Calculated properties

K2MgSnF6 in C2/m | PET-OMat-S+D3(BJ) (machine-learned potential) | bulk modulus 47 GPa
Mg3Zn3TeS2Se3 in P31m | PET-OMat-S (machine-learned potential) | bulk modulus 50 GPa
MnZnSn2O6 in R3 | rigid-ion Morse (force field) | bulk modulus 139 GPa
CPbSiSn in P3m1, #156 | PET-MAD-S 1.6 (machine-learned potential) | bulk modulus 56 GPa
Ag₂AlCu in P4/mmm, #123 | EAM (force field) | bulk modulus 123 GPa
Fe in Fm3̄m, #225 | SevenNet-0 (machine-learned potential) | bulk modulus 36 GPa; vs experimental value: Fe (Im-3m): bulk modulus 173 GPa (single crystal, from single-crystal elastic constants)
AuBr₆Cs₂P in P4/mmm, #123 | GGA-PBEsol | bulk modulus 29 GPa
CaLi₃MnP₃ in R3̄, #148 | PET-OMat-S (machine-learned potential) | bulk modulus 45 GPa
Ag₆GeS₈W in Pm, #6 | PET-OMat-S (machine-learned potential) | bulk modulus 46 GPa
Ag₄AuCuSn₂ in Amm2, #38 | PET-OMat-S (machine-learned potential) | bulk modulus 75 GPa
AlP₂Ti in P4̄m2, #115 | SevenNet-l3i5 (machine-learned potential) | bulk modulus 91 GPa
MoPb₂ in P6₂22, #180 | PET-MAD-S 1.6 (machine-learned potential) | bulk modulus 95 GPa
C₄LuP₄Y in P4/m, #83 | PET-MAD-S 1.6 (machine-learned potential) | bulk modulus 69 GPa
beta-As₂Mg₃ | PET-OMAD-S (machine-learned potential) | bulk modulus 54 GPa
Co₇Ir₃ in P3m1, #156 | PET-OMat-S (machine-learned potential) | bulk modulus 196 GPa
GeSiO4 in Cmmm | rigid-ion Morse (force field) | bulk modulus 295 GPa
rock-salt AgBr | GGA-PBEsol | bulk modulus 53 GPa; vs experimental value: bulk modulus 40.5 GPa (rock salt, single crystal, 300 K, adiabatic, from single-crystal elastic constants, ultrasonic pulse)
Fe2Co3Ni3 in P-4m2 | SevenNet-0 (machine-learned potential) | bulk modulus 164 GPa
PbTiO2Te in P4/mmm | MACE-MPA-0 (machine-learned potential) | bulk modulus 69 GPa
Cd₄SSeTe₂ in P4̄2m, #111 | PET-OMat-S+D3(BJ) (machine-learned potential) | bulk modulus 47 GPa
hexagonal AsK₃ | PET-OMAD-S (machine-learned potential) | bulk modulus 13 GPa
rock-salt CGe | PET-OMAD-S (machine-learned potential) | bulk modulus 177 GPa
double perovskite Ba₂LiO₆Re | GGA-PBEsol | bulk modulus 95 GPa
CaHfO₆Sc₂ in R3, #146 | SevenNet-l3i5 (machine-learned potential) | bulk modulus 150 GPa
Al₃O₆Sc in R3, #146 | GGA-PBEsol | bulk modulus 219 GPa
Ta2WNbP4 in P3m1 | SevenNet-l3i5 (machine-learned potential) | bulk modulus 229 GPa
Hf2PtNiSn2 in R3m | MACE-MPA-0 (machine-learned potential) | bulk modulus 138 GPa
Mn₂Pd in P3̄m1, #164 | PET-OMat-S (machine-learned potential) (remark: not the ground state) | bulk modulus 77 GPa
face-centered cubic Ag | WC | bulk modulus 117 GPa; vs experimental value: bulk modulus 100.7 GPa (300 K)
AgSe3 in Im-3m | GGA-PBE | bulk modulus 70 GPa
GeTa in Fm3̄m, #225 | optB86b-vdW | bulk modulus 158 GPa
InO₃Sc in R32, #155 | GGA-PBE | bulk modulus 159 GPa